Calculated properties

the study of adsorption in HSE06 (starting from r2SCAN's structures) predicts that a (010) slab of ZnNiGe2O6 in #15 has an adsorption energy of OH by HSE06 of 1.66 eV.
the study of a defect (r2SCAN, against HSE06's band edges, with one trapped carrier's self-interaction removed) predicts that Cs on Mg's site in MgO2 in Pa-3 has a defect's formation energy in mid-gap, under the growth that favours it of 3.95 eV.
HSE06 predicts that NaGaP in #12 has a formation energy of -0.5 eV/atom.
r²SCAN predicts that HfZr2C2 in C2/c has an elongation of the equilibrium shape of 1.11, a flatness of the equilibrium shape of 1.01, a share of the equilibrium shape on its main form of face of 56.2 %, a mean surface energy of the equilibrium shape of 1.93 J/m², a formation energy of a 5 nm particle of -0.583 eV per atom and a sphericity of the equilibrium shape of 0.85.
PBEsol predicts that Sc10As3Te3 in #189 has a shear modulus of 48 GPa and a Young's modulus of 122 GPa.
HSE06 gives NaInSn2 in P212121 a computed band gap of 0.5 eV.
r2SCAN+rVV10 gives a (160) slab of Ga3SiCN3 in #31 a surface energy of 2.4 J/m2.
r2SCANh predicts that a neutral S vacancy in BaPdS2 in Cmcm has a change of the net moment by a vacancy of 0.00 μB.
r²SCAN gives magnesium sulfite (MgSO3) in #148 a volume of 12 Å³/atom.
r²SCAN predicts that La3Au4Al4 in #71 has a shear modulus of 36 GPa and a Young's modulus of 96 GPa.
r2SCAN+rVV10 predicts that the (210) surface of MgAl2SiN4 in Pmn21 has a surface energy of 2.5 J/m2.
r²SCAN gives Ag7AsS6 in P213 a shear modulus of 14 GPa and a Young's modulus of 39 GPa.
the study of a defect (r2SCAN, against HSE06's band edges) predicts that a substitutional cobalt impurity at the tellurium site (Co_Te) in Sr7V4Te12O41 in #2 has a defect's formation energy in mid-gap, under the growth that favours it of 1.95 eV.
r²SCAN predicts that Na3ReN3 in #14 has a volume of 15 Å³/atom.
r²SCAN gives a neutral hafnium vacancy defect (VHf) in HfRhCu2 in #123 a change of the net moment by a vacancy of 0.00 μB.
r²SCAN predicts that AgCuHgGeS4 in #82 has a shear modulus of 21 GPa and a Young's modulus of 56 GPa.
HSE06 gives Ca2Ta2O7 in Fd-3m a computed band gap of 3.8 eV.
r2SCAN+rVV10 predicts that magnesium chromite (MgCr2O4) in #227 has a shear modulus of 73 GPa and a Young's modulus of 194 GPa.
r2SCAN+rVV10 gives CuGa2AsTe2 in I-4m2 a bulk modulus of 63 GPa.
r²SCAN gives W24Mo7Si in #225 a formation energy of 0.0 eV/atom.
r²SCAN predicts that Gd4Zr3O12 in #2 has a volume of 14 Å³/atom.
PBE0 predicts that Sr3PrMg8(PO4)8 in #143 (remark: 4f levels left out) has a computed band gap of 1.6 eV.
r2SCAN+rVV10 predicts that magnesium bromide (MgBr2) in #166 has a volume of 27 Å³/atom.
r²SCAN gives KSi2P3 in #15 a formation energy of -0.4 eV/atom.